We ran r²SCAN+rVV10//rev-vdW-DF2 on the dissociation of adsorbed RhCl(PF3)2 into adsorbed Rh(PF3)2 and Cl on Rh(211) (remark: the same calculation in rev-vdW-DF2 missed its lab check; a bond is so stretched that an adsorbate may be little more than its pieces; it probably has a faster way to split; the slab's lower magnetic state isn't used) and found that its transition-state energy relative to the adsorbed reactant is 0.07 eV.
We ran optB88-vdW//rev-vdW-DF2 on the CH3CH2CH2CH* → CH3CH2CH2C* + H* step on the Al-terminated γ-TiAl(110) slab (remark: the same calculation in rev-vdW-DF2 missed its lab check) and found that its transition-state energy relative to the adsorbed reactant is 0.44 eV.